Calculated properties

1. ScRuSn (I4/mmm): r²SCAN states at the Fermi level 0.27 per eV per atom
2. LaAlTe2 (Pm): r2SCAN+rVV10 elastic constant (C44) 36.2 GPa, elastic constant (C55) 35.6 GPa, elastic constant (C66) 50.3 GPa, elastic constant (C15) -3.4 GPa, elastic constant (C25) -2.0 GPa, elastic constant (C35) -5.7 GPa
3. Hf2MnRu (Fm-3m): r²SCAN energy of formation -0.40 eV per atom
4. AgCuV2O6 (C2/c): r²SCAN volume 13.6 Å³ per atom
5. La4O4Te3 (Amm2): HSE06 calculated least direct gap 1.54 eV, calculated band gap with spin-orbit coupling 1.47 eV, calculated least direct gap with spin-orbit coupling 1.50 eV
6. ScHf2Ti3 (P-62m): r²SCAN states at the Fermi level 0.69 per eV per atom
7. P3N3Cl3F3 (Cmc2_1): r2SCAN+rVV10 bulk modulus 11 GPa
8. CaIr2As2 (P4/nmm), 193Ir Mössbauer resonance: r²SCAN mean isomer shift against Ir metal -0.43 mm/s